First-principles data

Compound; System; Method; Remark; Principal ²⁹Si hyperfine value (smallest in size) [MHz]; Principal ²⁹Si hyperfine value (middle in size) [MHz]; Principal ²⁹Si hyperfine value (largest in size) [MHz]
4H-SiC; B–Ge complex (B_C–Ge_Si), 4H polytype, charge 0, spin 1/2, on the hexagonal site of Si and the quasi-cubic site of C, about C1 symmetry, nucleus: Si with 3 C at 1.87 to 1.90 Å and 1 B at 1.98 Å, 1.98 Å from the atom with the most spin; HSE06; the isotropic part lacks core polarization; -0.76; -2.70; -60.1